First-principles data

formula  symmetry  system  theory  remark  result
zinc-blende GaP  -  Pb_Ga center  r2SCAN meta-GGA  -  N_unpaired (q = +1) 0.0; N_unpaired (q = 0) 1; N_unpaired (q = -1) 0.0
Al₇BN₈  Cm, #8  Ir_Al center, ordered compound, not a random alloy, Wyckoff site 4b, 4 × N at d_avg = 1.90 Å  r2SCAN meta-GGA  the spin is unsure  N_unpaired (q = -4) 0.0; m_loc(Ir), q = +3, PAW-sphere projection 0.40 Bohr magnetons; m_loc(Ir), q = +1, PAW-sphere projection 0.56 Bohr magnetons; m_loc(Ir), q = -1, PAW-sphere projection 0.42 Bohr magnetons; m_loc(Ir), q = -3, PAW-sphere projection 0.58 Bohr magnetons
InAl7N8  Cm  Nb on Al's site, an ordered alloy, on the 4b site with 4 N neighbours at a mean 1.90 Å  r2SCAN meta-GGA  the spin is unsure  N_unpaired (q = +2) 0.0; N_unpaired (q = +1) 1; N_unpaired (q = 0) 2; m_loc(Nb), q = +1, PAW-sphere projection 0.71 Bohr magnetons; m_loc(Nb), q = 0, PAW-sphere projection 1.33 Bohr magnetons
cubic Y₂O₃  -  Niᵢ center  r2SCAN meta-GGA  a lower state may be missing  N_unpaired (q = -2) 2; m_loc(Ni), q = +3, PAW-sphere projection 0.83 Bohr magnetons; m_loc(Ni), q = +2, PAW-sphere projection 1.52 Bohr magnetons; m_loc(Ni), q = +1, PAW-sphere projection 0.87 Bohr magnetons; m_loc(Ni), q = -1, PAW-sphere projection -0.03 Bohr magnetons; m_loc(Ni), q = -2, PAW-sphere projection -0.03 Bohr magnetons